DFT results

| compound | symmetry | method | G [GPa] | elastic modulus [GPa] |
|---|---|---|---|---|
| Mg2BaS3 | Immm, No. 71 | r2SCAN+rVV10 | 34 | 86 |
| YHf2N3 | P-3m1 | r2SCAN meta-GGA | 170 | 412 |
| Sn3Ba2O8 | C2/m, No. 12 | r2SCAN meta-GGA | 37 | 100 |
| perovskite YLaO3 | - | r2SCAN meta-GGA | 65 | 170 |
| tetragonal Ta5Si3 | - | r2SCAN meta-GGA | 146 | 362 |
| Mn3Hf | P3m1, No. 156 | r2SCAN meta-GGA | 83 | 188 |
| Mn6NdGe6 | P6/mmm, No. 191 | r2SCAN meta-GGA | 86 | 207 |
| defect chalcopyrite Ga2CdS4 | - | r2SCAN meta-GGA | 23 | 59 |